Calculated properties

| Crystal | Symmetry | System | experimental value | Theory | Remark | Result |
|---|---|---|---|---|---|---|
| Y4ZrN5 | I4/m | - | - | DFT (r2SCAN) | - | electrical resistivity of a square nanowire 8 nm wide at 300 K (r2SCAN, with any SOC correction) 42.8 uOhm cm; r2SCAN Drude scattering time τ of electrons at 300 K, including any SOC correction 13.0 fs; phonon-limited resistivity at 77 K from the Ziman formula (r2SCAN, including any spin-orbit correction) 1.58 uOhm cm; plasma frequency ωp (r²SCAN, with any spin-orbit correction) 4.04 eV; d ln ρe-ph/dT at T = 300 K (r2SCAN, SOC-corrected where applicable) 0.461 % per K; ratio of worst-direction to best-direction resistivity in r2SCAN, after any SOC correction 1.06 |
| alpha-MoSi2 | - | - | density 6.24 g/cm³ (C11, tetragonal, X-ray) | DFT (r2SCAN) | - | ρ_calc 6.30 g/cm^3; energy relative to competing phases -149 meV/atom; E_coh per atom 5.46 eV atom⁻¹; density of states at the Fermi level 0.07 per eV per atom |
| cubic Y3Sb5O12(211) | I-43m, #217 | - | - | DFT (r2SCAN) | - | specific surface energy 0.88 J m⁻² |
| chalcopyrite AgInTe2 | - | - | - | DFT (r2SCAN) | - | e-ph coupling parameter for 0.1 doped holes per atom using the r²SCAN functional 0.26; Allen–Dynes log-average phonon frequency (0.1 holes/atom, r2SCAN) 5.5 meV; Tc (anisotropic, r2SCAN, 0.1 holes/atom) 0.0 K; SC transition temperature (r2SCAN, hole-doped, 0.1 h⁺/atom) 0.0 K |
| orthorhombic Gd7Pt2Te2 | Imm2, #44 | temperature: 300, mass of: Pt, mass: 12.0 | - | Boltzmann equation in r2SCAN, with Pt's mass set to 12 | without scattering by electrons or spins; metallic, and in good metals electrons carry most of the heat; the lattice part leaves out scattering by electrons, so may be too high | κl,avg (300 K, BTE, r2SCAN, mass of one element modified) 1.51 W m⁻¹ K⁻¹; r2SCAN Boltzmann-transport lattice thermal conductivity κl along the best-conducting direction at 300 K after mass substitution on one element 2.15 W m⁻¹ K⁻¹; lowest directional κL at 300 K (r2SCAN, phonon BTE, mass of one element altered) 1.18 W m⁻¹ K⁻¹; lattice thermal conductivity anisotropy κ_max/κ_min at 300 K with one element's mass changed (BTE, r2SCAN) 1.82; mean phonon thermal conductivity of the isotopically pure crystal at 300 K from the Boltzmann transport equation in r2SCAN, with the mass of one element altered 1.52 W m⁻¹ K⁻¹; lattice thermal conductivity along the a axis at 300 K from the Boltzmann transport equation in r2SCAN with the atomic mass of one element changed 2.15 W m⁻¹ K⁻¹ |
| Sc2AlSi | Amm2 | - | - | DFT (r2SCAN) | - | ρ_calc 3.07 g/cm^3; energy relative to competing phases 55 meV/atom; E_coh per atom 4.74 eV atom⁻¹; density of states at the Fermi level 0.58 per eV per atom |
| orthorhombic Y3AuO(100) | Pnma, #62 | - | - | r2SCAN+rVV10 | - | vacuum work function 2.89 eV |
| NbVInC | P63mc | - | - | DFT (r2SCAN) | - | calculated bandgap 0.00 eV |